DFT results

Compound; System; Functional; Remark; Result
dissociative electron attachment to gas-phase InF2I yielding InFI⁻ + F; -; r2SCAN-D4//ωB97X-D3(BJ); not checked against measurements; thermodynamic threshold energy at 0 K 1.23 eV
amorphous SiOCN with 11 at.% H (Si40O40N18C10H14 model); one He atom, in the ring of 8 Si, 1 C, 2 N and 5 O atoms forming one cell's bottleneck, centered 2.13 Å from the closest atom of the undeformed glass, with a closest contact of 2.19 Å between He and H; r2SCAN on r2SCAN+rVV10 geometries; "not checked against measurements; the glass is a bond-switching model"; "bottleneck energy of the easiest permeation path through the glass, relative to the permeant in vacuum 0.09 eV; migration barrier from the lowest-energy site to the highest saddle point on the most favorable path through the glass 0.09 eV"
CH3C(CH)NCCHN adsorbed on Co/Si-terminated CoSi(100); -; rev-vdW-DF2; -; "shortest adsorbate-to-substrate C–Si bond distance 1.89 Å; shortest adsorbate-to-substrate C–Co bond distance 1.93 Å; shortest adsorbate-to-substrate N–Si bond distance 1.77 Å; shortest adsorbate-to-substrate N–Co bond distance 1.87 Å; maximum C-C bond length within the adsorbate 1.51 Å; maximum C-N bond length within the adsorbate 1.37 Å"
the reaction Al(CH3)3* + MoO2I2* → Al(CH3)3I* + MoO2I* on Mo(110); -; r2SCAN+rVV10//rev-vdW-DF2; "the same calculation in rev-vdW-DF2 missed its lab check; close to its periodic image, so may depend on the cell's size; only an estimate, as no saddle converged"; transition-state energy relative to the separately adsorbed reactants 1.37 eV
amorphous indium zinc oxide with an atomic In:Zn ratio of 1:1; "O atom (bonded to 3 In and 1 Zn; 3.37 Å from the defect) at an O vacancy (charge 0; the missing O was bonded to 4 In; nearest metals In at 1.9 Å, In at 2.1 Å, In at 2.2 Å, In at 2.4 Å and Zn at 3.5 Å)"; r2SCAN; "such values missed their lab check; a learned potential made the glass; it may ionize in a larger cell"; "C_Q(¹⁷O) -3.06 MHz; quadrupolar asymmetry parameter η_Q 0.85"
polar orthorhombic (Pca21) ZrO2 with Ti on 25% of the cation sites; stress-free, one quasi-random Zr24Ti8O64 cell, single domain, axis 1 the long one and 3 along the polarization as counted from fluorite; PBEsol; not checked against measurements; "e31 -4.74 C/m2; e32 -3.37 C/m2; e15 -1.01 C/m2; e24 0.85 C/m2"
aluminum nitride; Y-on-Al substitution complexed with a vacant Al site, lowest-energy configuration for each charge state; r2SCAN; not checked against measurements; "relaxation volume in charge state -1 with the Fermi level at the valence band maximum 14.4 Å3; defect relaxation volume in charge state -1 at E_F = E_CBM 7.6 Å3; ∂E^f/∂ε_biax, (001) plane, tensile ε > 0, q = -1, E_F = VBM -571 meV/%; strain derivative of the defect formation energy for uniaxial stress along [100] (tensile strain positive), charge state -1, E_F at the VBM, minimum over defect orientations -216 meV/%; upper limit over orientations of the formation energy vs. tensile strain slope, uniaxial stress along [100], charge -1, Fermi energy at the valence band edge -180 meV/%"
the aqueous reaction CH3C(O)OOH + GeH(GeH3)(SiH3)2 → CH3COOH + GeH(GeH3)(SiH3)(OSiH3); undissociated molecules at 1 mol/L in pure water, no explicit solvent; r2SCAN-D4/SMD//B3LYP-D4; checked against only a few measurements; free-energy change ΔG from reactants to products at 25 °C -396.3 kJ mol⁻¹